Simulation summary

tetragonal YCo$_2$P$_2$ (yttrium cobalt phosphide) in I4/mmm | PBEsol | K$_0$ 166 GPa